Calculated properties

- Ga-Zn-O in the amorphous phase (Ga:Zn at. ratio 1:1), O atom (bonded to 2 Ga and 1 Zn; 2.93 Å from the defect) at interstitial H (charge -1; as H on metal; nearest metals Ga at 1.6 Å, Zn at 1.7 Å, Zn at 2.7 Å, Ga at 2.7 Å and Ga at 3.2 Å): HSE06 on r²SCAN geometries (remark: such values missed their lab check; a learned potential made the glass; usually not the lowest form at this charge; includes a lasting rearrangement of the glass) ¹⁷O QCC (C_Q) 4.83 MHz
- In-Zn-O in the amorphous phase (In:Zn at. ratio 1:2), O atom (bonded to 2 In and 2 Zn; 3.45 Å from the defect) at an O vacancy holding one H (charge +1; as H on metal; the missing O was bonded to 1 In and 3 Zn; nearest metals Zn at 1.7 Å, In at 1.9 Å, Zn at 2.2 Å, Zn at 2.7 Å and In at 3.3 Å): LAK on r²SCAN geometries (remark: such values missed their lab check; a learned potential made the glass) ¹⁷O QCC (C_Q) -2.64 MHz
- amorphous In-Zn oxide (In:Zn = 1:5), O atom (bonded to 2 In and 1 Zn at 1.94 to 2.17 Å), defect-free, quenched sample 5: r2SCAN meta-GGA (remark: such values missed their lab check; a learned potential made the glass) ¹⁷O QCC (C_Q) 3.81 MHz, electric field gradient asymmetry parameter 0.26
- amorphous In-Zn oxide (In:Zn = 2:1), O atom (bonded to 4 In; 3.56 Å from the defect) at an O vacancy holding two H (charge 0; as two H on metals; the missing O was bonded to 4 In; nearest metals In at 2.1 Å, In at 2.3 Å, In at 2.4 Å, In at 2.8 Å and Zn at 3.7 Å): LAK on r²SCAN geometries (remark: such values missed their lab check; a learned potential made the glass) ¹⁷O QCC (C_Q) 2.51 MHz
- In-Ga-O in the amorphous phase (In:Ga at. ratio 2:1), O atom (bonded to 4 In; 3.88 Å from the defect) at interstitial H (charge +1; as a hydroxyl; nearest metals Ga at 2.3 Å, In at 2.4 Å, Ga at 2.6 Å, In at 3.0 Å and In at 3.4 Å): r2SCAN meta-GGA (remark: such values missed their lab check; a learned potential made the glass) ¹⁷O QCC (C_Q) 2.25 MHz, electric field gradient asymmetry parameter 0.69
- a-InGaZnO (In:Ga:Zn = 2:1:3), O atom (bonded to 1 In and 3 Zn; 3.38 Å from the defect) at an O vacancy holding one H (charge -1; as H on metal; the missing O was bonded to 1 In, 1 Ga and 1 Zn; nearest metals Zn at 1.7 Å, Ga at 1.7 Å, In at 2.3 Å, In at 2.8 Å and Zn at 3.2 Å): HSE06 on r²SCAN geometries (remark: such values missed their lab check; a learned potential made the glass; it may ionize in a larger cell; metals trap two of the electrons, and in HSE06 such forms are almost never as stable as charge +1) ¹⁷O QCC (C_Q) -1.70 MHz
- In-Zn-O in the amorphous phase (In:Zn at. ratio 5:1), O atom (bonded to 3 In at 2.12 to 2.27 Å), defect-free, melt-quenched sample 4: HSE06 on r²SCAN geometries (remark: such values missed their lab check; a learned potential made the glass) ¹⁷O QCC (C_Q) 5.05 MHz
- amorphous In-Ga-Zn oxide (In:Ga:Zn = 2:3:1), O atom (bonded to 3 In and 1 Ga at 1.96 to 2.37 Å), defect-free, quenched sample 3: HSE06 on r²SCAN geometries (remark: such values missed their lab check; a learned potential made the glass) ¹⁷O QCC (C_Q) 2.65 MHz
- a-InGaZnO (In:Ga:Zn = 1:3:6), O atom (bonded to 1 Ga and 2 Zn at 1.81 to 1.98 Å), defect-free, melt-quenched sample 6: r2SCAN meta-GGA (remark: such values missed their lab check; a learned potential made the glass) ¹⁷O QCC (C_Q) 4.21 MHz, electric field gradient asymmetry parameter 0.85
- a-InGaZnO (In:Ga:Zn = 10:1:1), O atom (bonded to 4 In; 3.35 Å from the defect) at an O vacancy holding one H (charge +1; as H on metal; the missing O was bonded to 3 In and 1 Ga; nearest metals Ga at 1.9 Å, In at 2.3 Å, In at 2.5 Å, In at 2.8 Å and In at 3.5 Å): HSE06 on r²SCAN geometries (remark: such values missed their lab check; a learned potential made the glass; the sign means little, as η is near 1) ¹⁷O QCC (C_Q) -2.75 MHz
- amorphous In-Ga-Zn oxide (In:Ga:Zn = 3:1:1), O atom (bonded to 2 In and 1 Ga; 2.74 Å from the defect) at interstitial H (charge -1; as H on metal; nearest metals In at 1.7 Å, Ga at 2.4 Å, Ga at 2.9 Å, In at 2.9 Å and In at 3.2 Å): HSE06 on r²SCAN geometries (remark: such values missed their lab check; a learned potential made the glass; usually not the lowest form at this charge) ¹⁷O QCC (C_Q) -3.40 MHz
- amorphous In-Ga-Zn oxide (In:Ga:Zn = 2:1:2), O atom (of a hydroxyl; neighbours Zn at 1.92 Å (which has 4 O), In at 2.46 Å (4 O), In at 2.59 Å (6 O); H at 0.992 Å; 0.99 Å from the defect) at interstitial H (charge -1; as a hydroxyl; nearest metals Zn at 2.5 Å, In at 2.8 Å, In at 3.0 Å, In at 3.1 Å and Zn at 3.2 Å): HSE06 on r²SCAN geometries (remark: such values missed their lab check; a learned potential made the glass; metals trap two of the electrons, and in HSE06 such forms are almost never as stable as charge +1) ¹⁷O QCC (C_Q) -4.53 MHz, electric field gradient asymmetry parameter 0.83
- amorphous Ga-Zn oxide (Ga:Zn = 2:1), O atom (bonded to 2 Ga and 1 Zn; 2.79 Å from the defect) at an O vacancy holding two H (charge 0; as two H on metals; the missing O was bonded to 3 Ga; nearest metals Ga at 1.8 Å, Ga at 2.1 Å, Ga at 2.2 Å, Zn at 3.4 Å and Ga at 3.5 Å): LAK on r²SCAN geometries (remark: such values missed their lab check; a learned potential made the glass) ¹⁷O QCC (C_Q) 3.97 MHz
- In-Ga-O in the amorphous phase (In:Ga at. ratio 3:1), O atom (bonded to 3 In and 1 Ga; 3.70 Å from the defect) at interstitial H (charge +1; as a hydroxyl; nearest metals Ga at 2.5 Å, In at 2.5 Å, Ga at 2.7 Å, In at 2.7 Å and Ga at 3.0 Å): HSE06 on r²SCAN geometries (remark: such values missed their lab check; a learned potential made the glass; includes a lasting rearrangement of the glass) ¹⁷O QCC (C_Q) 3.07 MHz
- In-Ga-O in the amorphous phase (In:Ga at. ratio 1:5), O atom (bonded to 3 Ga; 3.31 Å from the defect) at an O vacancy with one H 3.0 Å away (charge -1; as H on metal; the missing O was bonded to 3 Ga; the metals nearest to the vacant site are Ga at 1.4 Å, Ga at 1.7 Å, Ga at 2.2 Å, Ga at 3.5 Å and Ga at 3.5 Å): HSE06 on r²SCAN geometries (remark: such values missed their lab check; a learned potential made the glass; metals trap two of the electrons, and in HSE06 such forms are almost never as stable as charge +1; includes a lasting rearrangement of the glass) ¹⁷O QCC (C_Q) 6.30 MHz
- a-InGaZnO (In:Ga:Zn = 5:1:3), O atom (bonded to 4 In and 1 Zn; 2.76 Å from the defect) at an O vacancy holding one H (charge +1; as H on metal; the missing O was bonded to 2 In and 2 Zn; nearest metals Zn at 1.8 Å, In at 2.2 Å, In at 2.2 Å, Zn at 2.9 Å and Zn at 3.5 Å): HSE06 on r²SCAN geometries (remark: such values missed their lab check; a learned potential made the glass) ¹⁷O QCC (C_Q) 4.02 MHz